First-principles data

gas-phase ligand-exchange reaction Nb(CH₃)Cl₄ + Al(CH₃)₃ → Nb(CH₃)₂Cl₃ + Al(CH₃)₂Cl by collision theory for hard spheres 5 Å across (remark: not checked against measurements; no saddle was found, and the real rate may be far lower; one step's saddle wasn't found in DFT) => base-10 logarithm of an upper limit to the limiting high-pressure rate constant k∞ in cm³ molecule⁻¹ s⁻¹ at 100 °C -9.5, base-10 logarithm of an upper limit to the limiting high-pressure rate constant k∞ in cm³ molecule⁻¹ s⁻¹ at 200 °C -9.5, base-10 logarithm of an upper limit to the limiting high-pressure rate constant k∞ in cm³ molecule⁻¹ s⁻¹ at 300 °C -9.4, base-10 logarithm of an upper limit to the limiting high-pressure rate constant k∞ in cm³ molecule⁻¹ s⁻¹ at 400 °C -9.4